crystal  space group  case  functional  cell volume per atom [Å3/atom]
CdZn2HgSeTe3  Cm  +2% biaxial strain in the (001) plane  DFT-HSE06  31.0